Calculations on the gas-phase reaction WCl6 + NH3 → WCl5(NH2) + HCl with ωB97M(2)//PBE0-D3(BJ) (remark: not checked against measurements) yield a reaction enthalpy change, ΔH_rxn (298 K) of -5.3 kJ mol⁻¹. Calculations on the gas-phase reaction AsH2(SiH3) → AsH + SiH4 with r2SCAN-D4//PBE0-D3(BJ) (remark: not checked against measurements) yield a reaction enthalpy change, ΔH_rxn (298 K) of 182.6 kJ mol⁻¹. With PW6B95-D3(BJ)//ωB97X-D3(BJ), we obtain for the gas-phase reaction Zn(CH3)2 + HI → Zn(CH3)I + CH4 an enthalpy change from reactants to products at 298 K of -180.6 kJ mol⁻¹. Calculations on the homogeneous gas reaction MoO2I2 + SiH4 → MoO(SiH3)(OH)I2 (addition route) with PW6B95-D3(BJ)//ωB97X-D3(BJ) (remark: not checked against measurements) yield an enthalpy change from reactants to products at 298 K of 24.9 kJ mol⁻¹. With PBE0-D3(BJ), we obtain for the gas-phase reaction GeMe3(NHMe) → GeHMe3 + HN=CH2 (remark: not checked against measurements) a reaction enthalpy change, ΔH_rxn (298 K) of 126.8 kJ mol⁻¹ and an entropy change of the reaction at 298 K and 1 bar of 145 J/(mol K). Calculations on the gas-phase reaction NbCl5 + H2O → NbCl4(OH) + HCl with CCSD(T)//PBE0-D3(BJ) (remark: not checked against measurements) yield a reaction enthalpy change, ΔH_rxn (298 K) of -2.0 kJ mol⁻¹. Calculations on the gas-phase ligand exchange B(CH3)3 + AlCl3 → BCl(CH3)2 + Al(CH3)Cl2 with r2SCAN-D4//ωB97X-D3(BJ) (remark: not checked against measurements) yield an enthalpy change from reactants to products at 298 K of 41.5 kJ mol⁻¹. With ωB97M-V//ωB97X-D3(BJ), we obtain for the vapor-phase abstraction reaction of SiH2Cl2 with hydrogen atoms producing SiHCl2 and H2 an enthalpy change from reactants to products at 298 K of -45.3 kJ mol⁻¹, a Gibbs free energy change for the reaction at 100 °C and 1 bar of -54.9 kJ mol⁻¹, a Gibbs free energy change for the reaction at 200 °C and 1 bar of -57.5 kJ mol⁻¹, a Gibbs free energy change for the reaction at 300 °C and 1 bar of -60.1 kJ mol⁻¹ and a Gibbs free energy change for the reaction at 400 °C and 1 bar of -62.7 kJ mol⁻¹.